Formula & Symmetry & Case & Functional & Calculated E$_{gap}$ [eV] \\
\hline
calcium magnesium sulfide Ca$_2$MgS$_3$ & Immm & - & LDA & 2.3 \\
rubidium yttrium indium sulfide RbY$_2$InS$_4$ & P-6m2 & under biaxial strain of +1% in the (11-20) plane & DD-RSH-CAM & 2.8 \\